An O atom (bonded to 3 In and 1 Ga; 3.82 Å from the defect) at an O vacancy holding one H (charge +1; as H on metal; the missing O was bonded to 3 In and 1 Ga; nearest metals Ga at 1.9 Å, In at 2.5 Å, In at 2.5 Å, In at 2.6 Å and Ga at 3.3 Å) in a-InGaZnO4 at a low density of 5.53 g/cm³ was studied in r2SCAN (remark: not checked against measurements; a learned potential made the glass; without the cell's charged background, about 0.2 eV higher per unit of positive charge; with the core hole its sign may differ), where its initial-state O 1s binding energy relative to the average for oxygen in the defect-free film equals 0.16 eV and its change in the atom's initial-state O 1s binding energy on introducing the defect equals 0.16 eV.